Computed values

compound & system & theory & remark & share of the CBM partial charge density in layer 1 from the bottom [%] & share of the CBM partial charge density in layer 2 from the bottom [%] & share of the CBM partial charge density in layer 3 from the bottom [%] & share of the CBM partial charge density in layer 4 from the bottom [%] \\
\hline
a 4-layer stack of GaSe in AbbA BaaB AbbA BaaB stacking & sites lettered from the bottom, anions in capitals & rev-vdW-DF2 with spin-orbit coupling & not checked against measurements & 21 & 29 & 29 & 21 \\